Calculated properties

ScInN2 (I-42d, tetragonal); DFT (PBEsol); static dielectric constant κ 12